Computed values

[r²SCAN] YInF6 (space group Fm-3m): elastic constant (C11) = 222 GPa, elastic constant (C12) = 18.4 GPa, elastic constant (C44) = 11.9 GPa